Computed values

## amorphous HfO2 with 6.7 OH per nm², reaction [C6H5N]H* + Hf(OtBu)4 → [C6H5N]Hf(OtBu)3* + tBuOH (Hf(OtBu)4 = tetrakis(tert-butoxo)hafnium) at a full inhibitor layer of aniline (bound by aniline + OH* → C6H6N* + H2O; 4.2 per nm²), 1.19 nm² cell, gas at 10 Pa
transition-state theory on rev-vdW-DF2//r²SCAN+rVV10 results
remark: not checked against measurements; crowded by its periodic images; from a constrained structure, not a true saddle; one patch of a glass that a learned potential made; the products lie above the transition state; with estimated vibrations
log10 of the rate constant of the reaction from the adsorbed state in s⁻¹ (250 °C): -20.7

## amorphous Al2O3 with 7.2 OH per nm², reaction FC6H4NH2 → C6H5FN* + H* (by N-H scission), 1.11 nm² cell, gas at 10 Pa
transition-state theory on optB88-vdW//r²SCAN+rVV10 results
remark: r2SCAN+rVV10 missed its lab check on sticking probabilities; one patch of a glass that a learned potential made; the slab has a lower form; with estimated vibrations
log10 of the rate constant of the reaction from the adsorbed state in s⁻¹ (250 °C): 2.3

## bare Ru(0001) slab, reaction [C4H9S]* + MoCl5 → Cl* + [C4H9S]MoCl4 at a full inhibitor layer of butanethiol (bound by BuSH → C4H9S* + ½ H2; 5.7 per nm²), less one molecule per cell,, 1.57 nm² cell, gas at 10 Pa
transition-state theory on rev-vdW-DF2//r²SCAN+rVV10 results
remark: not checked against measurements; from a constrained structure, not a true saddle; the adsorbed precursor is ionized, so this holds only at about one per cell; the top may be a constrained point on the way into the layer; with estimated vibrations
log10 of the rate constant of the reaction from the adsorbed state in s⁻¹ (400 °C): 7.3

## amorphous SiO2 with 4.1 OH per nm², reaction O-[C3H9Si]* + AlEt3 → O-AlEt2* + [C3H9Si]Et (AlEt3 = triethylaluminium) at a full inhibitor layer of (dimethylamino)trimethylsilane (bound by SiMe3(NMe2) + H* → SiC3H9* + C2H7N; 2.8 per nm²), 1.45 nm² cell, gas at 10 Pa
transition-state theory on optB88-vdW//r²SCAN+rVV10 results
remark: not checked against measurements; one patch of a glass that a learned potential made; the slab has a lower form; with estimated vibrations
log10 of the rate constant of the reaction from the adsorbed state in s⁻¹ (250 °C): -8.5

## amorphous Si3N4 with 4.3 NH2 and 4.3 NH per nm², reaction [CHO2]* + HfCl4 → Cl* + [CHO2]HfCl3 at a full inhibitor layer of HCOOH (bound by HCOOH + NH2* → CHO2* + NH3; 4.3 per nm²), 1.16 nm² cell, gas at 10 Pa
transition-state theory on HSE06-D3(BJ)//r²SCAN+rVV10 results
remark: not checked against measurements; its edge-sharing tetrahedra may be unusually reactive; one patch of a glass that a learned potential made; the slab has a lower form; with estimated vibrations
log10 of the rate constant of the reaction from the adsorbed state in s⁻¹ (250 °C): -7.7